DFT results

formula; system; method; remark; impurity segregation energy at the preferred site with respect to an interstitial position in bulk Cu (negative = exothermic) [eV]
H in fcc Cu at the Σ = 11 symmetric tilt boundary, GB plane (113), rotation axis [1-10]; one solute atom per 0.85 nm²; RPBE; the same calculation in r2SCAN missed its lab check; -0.08